Simulation summary

| compound | space group | system | theory | remark | result |
|---|---|---|---|---|---|
| HfO₄Zr | Pc | copper at the hafnium position (Cu_Hf), net magnetization 2 μB (q = -1), 1 μB (q = -2) | DFT (r2SCAN) | such values missed their lab check | relaxation energy in charge state -1, from the equilibrium geometry of charge state -2 0.82 eV; S (q = -1, from the q = -2 geometry) 17; effective vibrational quantum ħΩ at charge -1 along the generalized coordinate Q between charge states -1 and -2 38 meV; relaxation energy in charge state -2, from the equilibrium geometry of charge state -1 0.89 eV; S (q = -2, from the q = -1 geometry) 22; effective vibrational quantum ħΩ at charge -2 along the generalized coordinate Q between charge states -1 and -2 33 meV |
| corundum (Al₂O₃) | - | antimony at the aluminum position (Sb_Al), net magnetization 1 μB (q = +1), 0 μB (q = 0) | DFT (r2SCAN) | one charge is never the lowest (negative U); such values missed their lab check | relaxation energy in charge state +1, from the equilibrium geometry of charge state 0 1.37 eV; S (q = +1, from the q = 0 geometry) 25; effective vibrational quantum ħΩ at charge +1 along the generalized coordinate Q between charge states +1 and 0 46 meV; relaxation energy in charge state 0, from the equilibrium geometry of charge state +1 1.50 eV; S (q = 0, from the q = +1 geometry) 27; effective vibrational quantum ħΩ at charge 0 along the generalized coordinate Q between charge states +1 and 0 47 meV |